Simulation summary

Task: estimate the r2SCAN+U result for FeScIrO6 [P3] (remark: the magnetic order is undecided).
Answer: max. atomic moment 3.97 Bohr magnetons and net magnetization 0.00 T

Q: What does DFT (r2SCAN) give for La2Ni6Zn11 [R-3m]?
A: The max. atomic moment is 0.11 Bohr magnetons, the net magnetization is 0.04 T, the Fermi-level spin polarization magnitude is 9 % and the energy advantage of parallel spin alignment over the best alternative arrangement is 1 meV per magnetic atom.

Task: estimate the DFT (PBE) result for RbNaFe2O4 [P21].
Answer: max. atomic moment 3.22 Bohr magnetons, net magnetization 0.00 T and energy advantage of parallel spin alignment over the best alternative arrangement -644 meV per magnetic atom

Q: What does DFT (r2SCAN) give for Zr2In [Cmmm]?
A: The max. atomic moment is 0.47 Bohr magnetons, the net magnetization is 0.13 T, the Fermi-level spin polarization magnitude is 37 % and the energy advantage of parallel spin alignment over the best alternative arrangement is 5 meV per magnetic atom.

Task: estimate the DFT (PBE) result for orthorhombic neodymium orthochromite (remark: 4f moments left out).
Answer: max. atomic moment 2.25 Bohr magnetons, net magnetization 0.00 T and energy advantage of parallel spin alignment over the best alternative arrangement -71 meV per magnetic atom
When NdCrO3 (Pnma) is measured, the ordered moment is 2.55 μB (for Cr, 4.2 K).

Task: estimate the r2SCAN+rVV10 result for RbRu2O5(OH) [Imm2].
Answer: max. atomic moment 1.03 Bohr magnetons, net magnetization 0.00 T, Fermi-level spin polarization magnitude 0.0 % and energy advantage of parallel spin alignment over the best alternative arrangement -133 meV per magnetic atom

Task: estimate the DFT (PBEsol) result for melilite-type Ba2CoSi2O7 (remark: the magnetic order is undecided).
Answer: max. atomic moment 2.35 Bohr magnetons, net magnetization 0.00 T and energy advantage of parallel spin alignment over the best alternative arrangement -12 meV per magnetic atom

Q: What does DFT (PBE) give for CaCo2O4 [I-4]?
A: The max. atomic moment is 2.29 Bohr magnetons, the net magnetization is 0.17 T, the Fermi-level spin polarization magnitude is 15 % and the energy advantage of parallel spin alignment over the best alternative arrangement is -87 meV per magnetic atom.